Calculated properties

DFT (LDA) predicts that CoZrP₂ in P4/nmm has a mean density of states in a window of roughly ±0.2 eV centred on EF of 0.643 states/eV per atom.

DFT-PBE gives Co₂Cu₇P₃ in P3̄c1 a cell volume per atom of 13 Å^3/atom.

r2SCAN+D3(BJ) gives Mg2HfSiO6 in R3 a formation enthalpy of -3.2 eV per atom.

HSE06@PBE gives silver tantalate in Pm3̄m (constrained to the KTaO₃ lattice) a calculated band gap Eg of 3.3 eV.